Calculated properties

We ran CCSD(T)//ωB97X-D3(BJ) on F⁻ production by DEA to gas-phase SnF3 with SnF2 as the neutral fragment (remark: not checked against measurements) and found that its minimum energy thermochemically required for the reaction at 0 K is -0.78 eV. When inward diffusion of C at the Ir(100) surface (1.7 C atoms/nm², from its most stable site up to 2.15 Å deep to that 2.15 to 4.3 Å deep) is calculated with RPBE + harmonic transition-state theory on rescaled rev-vdW-DF2 geometries and vibrations (remark: the real surface reconstructs, unlike this one), the log₁₀(k/s⁻¹) at 200 °C is -5.8, the log₁₀(k/s⁻¹) at 300 °C is -2.5 and the log₁₀(k/s⁻¹) at 400 °C is -0.3.